With r2SCAN+rVV10, we obtain for PdSe2 (space group Cmce) an interband part of Im ε(ω) at a photon energy of 3 eV of 11 and an interband part of Im ε(ω) at a photon energy of 5 eV of 3.2.

Calculations on Rb2LiNpCl6 (space group C2/m) with r2SCAN+U yield an occupied Cl 3p band centre relative to the VBM of -3.20 eV.

With DFT-r2SCAN, we obtain for Sc3MgNi8 (space group R3m) a per-atom electron population of the occupied Sc(3d) states of 2.0, a centroid of the occupied Sc 3d PDOS (E_F = 0) of -2.35 eV, a per-atom electron population of the occupied Ni(3d) states of 8.9 and a centroid of the occupied Ni 3d PDOS (E_F = 0) of -2.03 eV.

Calculations on Sr3Ga2O6 (space group I4/mmm) with DFT-r2SCAN yield an in-plane (ab) electron effective mass of 0.32 m_e and a m_e*[001] of 0.89 m_e.